| crystal | system | functional | remark | surface stress f<sub>xx</sub> (x along the 6.46 Å cell edge, tensile > 0) [N/m] | surface stress f<sub>⊥</sub> (perpendicular to the 6.46 Å cell edge, positive for tension) [N/m] | shear surface stress along the 6.46 Å cell edge (absolute value) [N/m] |
|---|---|---|---|---|---|---|
| free-standing wz-ZnO(10-10) (bulk space group P6_3mc, thickness of 6 cation layers) | 2×1 supercell, 3 H<sub>2</sub>O adsorbed on each surface per 34 Å² cell | r2SCAN+rVV10 | not checked against measurements | -0.47 | -0.61 | 0.00 |